Calculated properties

ordered Cs₂CaTe₀.₅S₁.₅ in Cm / HSE12 / mean electron mass 0.33 electron masses
ordered In₀.₂₅Ga₀.₂₅Al₀.₅As₀.₅Sb₀.₅ in P2 / DFT-LDA (remark: doubtful: the gap is so narrow that the bands may be inverted) / mean electron mass 0.13 electron masses
MgSb₂ in I4₁22 / HSE12s / mean electron mass 0.21 electron masses
Ca2Sb2O7 in P-1 / PBEsol+U / mean electron mass 0.39 electron masses
BeZn₃S₂Se₂ in Cmm2 / GGA-PBEsol / mean electron mass 0.19 electron masses
CsBiF₄ in P4/mmm / DFT-LDA / mean electron mass 0.44 electron masses
Sc₂ZnSnO₆ in R3 / PBEsol+U / mean electron mass 0.44 electron masses
magnesium metaphosphate (MgP₂O₆) in P3̄1m / MS-PBEl / mean electron mass 0.44 electron masses
indium selenoiodide (InSeI) in C2/m / r²SCAN+D3(BJ) / mean electron mass 0.20 electron masses
Y₂S₂Se in Immm / GGA-PBEsol / mean electron mass 0.42 electron masses
ordered Si₀.₅Ge₀.₅N in Pmn2₁ / r²SCAN (remark: doubtful: two programs disagree under PBEsol) / mean electron mass 0.42 electron masses
ordered Cd₀.₈Zn₀.₂S₀.₈Se₀.₂ in R3m / r²SCAN / mean electron mass 0.15 electron masses
Na₂ZnO₂ in R3̄m / HSE / mean electron mass 0.28 electron masses
ordered Na₀.₅Li₀.₅TaS₂ in P3̄m1 / r²SCAN / mean electron mass 0.53 electron masses
Ca₂ZnTe₃ in P3̄m1 / SCAN+rVV10 / mean electron mass 0.36 electron masses
SrAu₂GeS₂Se₂ in C2 / r²SCAN+rVV10 / mean electron mass 0.31 electron masses